Task: estimate the HSE06 hybrid DFT result for Ga_Sn in tetragonal rutile O2Sn (total magnetic moment 1 μB for q = 0 and 0 μB for q = -1) (remark: such energies were too low in their lab check).
Answer: vertical transition energy for radiative electron capture, initial charge state 0 0.90 eV and vertical photoionization energy for hole emission from charge state 0 1.96 eV

Task: estimate the harmonic transition-state theory on RPBE//rev-vdW-DF2 result for dissociation of adsorbed SiH2Cl2 into SiH2Cl* and Cl* on Si-terminated Mo3Si(110) bearing 3.0 CO per nm² (slab area 1.35 × 10⁻¹⁴ cm² per cell).
Answer: log₁₀(k_−1/s⁻¹), reverse step, per site with θ = 1 for each reacting adsorbate, T = 300 °C 10.2 and log10 γ (reaction probability per gas-phase collision with the surface, no blocking by the layer, 300 °C) -2.4

Task: estimate the DD-RSH-CAM result for Ti_Mg in ordered Mg0.25Zn0.75Se (P-43m) (alloy with ordered site occupancies).
Answer: closest titanium–selenium distance, charge state +2 2.40 angstrom, Ti off-site displacement, q = +2 0.02 angstrom, closest titanium–selenium distance, charge state +1 2.48 angstrom, Ti off-site displacement, q = +1 0.01 angstrom, closest titanium–selenium distance, charge state 0 2.58 angstrom and Ti off-site displacement, q = 0 0.00 angstrom

Task: estimate the r2SCAN molecular dynamics result for the recoil ejection of GaCl from the surface of rearranged form of bare β-Ga2O3(010), then modified (O replaced by 2 Cl: 0.7 per nm²) (outward kick normal to the surface on all of GaCl including shared ligands, 3 Ga-O and 1 Cl-Ga bonds to the surface, Ga 0.93 Å below the highest atom, A = 1.37 nm², T = 0 K) (remark: not checked against measurements; may be off, as the trajectory didn't conserve energy well; a weaker kick sends it skimming sideways, and might free it in the end; the threshold for a recoil of one of its atoms alone could be quite different).
Answer: ejection threshold energy, Ga leaving as GaClO 10.0 eV